Relaxed structures from a DFT study of the reaction Br* + H* → HBr(g) (recombinative desorption) at the two atoms of one dimer (Ge-Br and Sn-H) on otherwise Cl-covered Ge(001)-2×1

They can include metastable forms and reference structures, such as a clean host or a free molecule. Learned potentials proposed many of the starting structures, and made any amorphous part.

A slab (BrCl14Ge111H33Sn), relaxed in r2SCAN+rVV10 with the first 64 atoms held:
160
Lattice="16.001 0 0 0 16.001 0 0 0 25" pbc="T T F"
H 2 0.829 6
H 6 0.829 6
H 10.001 0.829 6
H 14.001 0.829 6
H 2 3.171 6
H 6 3.171 6
H 10.001 3.171 6
H 14.001 3.171 6
H 2 4.829 6
H 6 4.829 6
H 10.001 4.829 6
H 14.001 4.829 6
H 2 7.171 6
H 6 7.171 6
H 10.001 7.171 6
H 14.001 7.171 6
H 2 8.83 6
H 6 8.83 6
H 10.001 8.83 6
H 14.001 8.83 6
H 2 11.172 6
H 6 11.172 6
H 10.001 11.172 6
H 14.001 11.172 6
H 2 12.83 6
H 6 12.83 6
H 10.001 12.83 6
H 14.001 12.83 6
H 2 15.172 6
H 6 15.172 6
H 10.001 15.172 6
H 14.001 15.172 6
Ge 2 2 7
Ge 6 2 7
Ge 10.001 2 7
Ge 14.001 2 7
Ge 2 6 7
Ge 6 6 7
Ge 10.001 6 7
Ge 14.001 6 7
Ge 2 10.001 7
Ge 6 10.001 7
Ge 10.001 10.001 7
Ge 14.001 10.001 7
Ge 2 14.001 7
Ge 6 14.001 7
Ge 10.001 14.001 7
Ge 14.001 14.001 7
Ge 0 2 8.414
Ge 4 2 8.414
Ge 8.001 2 8.414
Ge 12.001 2 8.414
Ge 0 6 8.414
Ge 4 6 8.414
Ge 8.001 6 8.414
Ge 12.001 6 8.414
Ge 0 10.001 8.414
Ge 4 10.001 8.414
Ge 8.001 10.001 8.414
Ge 12.001 10.001 8.414
Ge 0 14.001 8.414
Ge 4 14.001 8.414
Ge 8.001 14.001 8.414
Ge 12.001 14.001 8.414
Ge 4.027 0 9.822
Ge 7.971 0 9.821
Ge 12.028 0 9.821
Ge 15.975 0 9.821
Ge 4.029 4 9.822
Ge 7.974 4.002 9.826
Ge 12.022 3.999 9.822
Ge 15.975 3.999 9.821
Ge 4.029 8 9.822
Ge 7.974 8.001 9.826
Ge 12.028 8 9.822
Ge 15.973 8.001 9.824
Ge 4.029 12.001 9.822
Ge 7.974 12 9.827
Ge 12.022 12.001 9.822
Ge 15.975 12.002 9.821
Ge 2 0 11.16
Ge 10 0 11.156
Ge 2.002 4 11.159
Ge 9.999 4.009 11.171
Ge 2.002 8.001 11.159
Ge 10.003 8 11.163
Ge 2.002 12.001 11.159
Ge 9.999 11.992 11.171
Ge 5.998 0 11.308
Ge 14.003 0 11.305
Ge 5.998 4.003 11.312
Ge 13.999 3.994 11.299
Ge 6 8.001 11.312
Ge 13.998 8 11.31
Ge 5.998 11.998 11.312
Ge 13.999 12.006 11.299
Ge 2 2 12.536
Ge 10.001 1.998 12.534
Ge 2.006 6 12.535
Ge 2.007 10.001 12.535
Ge 2 14.001 12.536
Ge 10 14.003 12.534
Ge 10.007 6.012 12.552
Ge 10.007 9.989 12.552
Ge 5.998 2 12.764
Ge 14.002 1.998 12.761
Ge 5.999 6.002 12.773
Ge 13.996 5.988 12.752
Ge 5.998 9.999 12.773
Ge 13.996 10.013 12.752
Ge 5.998 14.001 12.764
Ge 14.002 14.003 12.761
Ge 0.088 2 14.077
Ge 3.91 2 14.079
Ge 8.088 1.999 14.075
Ge 11.914 1.979 14.076
Ge 0.082 5.989 14.057
Ge 3.908 6.006 14.094
Ge 8.089 6.015 14.085
Ge 11.925 5.973 14.082
Ge 0.082 10.011 14.057
Ge 3.908 9.995 14.094
Ge 8.088 9.987 14.085
Ge 11.925 10.029 14.082
Ge 0.088 14 14.077
Ge 3.91 14.001 14.08
Ge 8.087 14.003 14.075
Ge 11.914 14.022 14.076
Ge 0.738 -0.001 15.332
Ge 3.259 0 15.335
Ge 8.733 0 15.334
Ge 11.254 0 15.338
Ge 0.737 4.001 15.331
Ge 3.259 3.999 15.337
Ge 8.741 4 15.322
Ge 11.262 3.976 15.307
Ge 0.699 7.999 15.298
Ge 3.217 8.001 15.349
Ge 0.736 11.999 15.331
Ge 3.258 12.002 15.337
Ge 8.741 12.001 15.321
Ge 11.262 12.025 15.307
Ge 8.653 8 15.404
Sn 11.327 8.001 15.619
H 11.922 8.002 17.217
Cl 11.991 4.059 17.337
Cl 15.885 7.999 17.296
Cl 11.99 11.944 17.338
Cl 3.994 0.001 17.357
Cl 7.993 0 17.354
Cl 11.994 0 17.358
Cl 15.999 0 17.352
Cl 3.996 3.998 17.357
Cl 8.031 3.988 17.355
Cl 15.996 4.009 17.351
Cl 3.813 8.001 17.415
Br 7.556 8 17.437
Cl 3.996 12.007 17.358
Cl 8.03 12.014 17.353
Cl 15.995 11.992 17.351
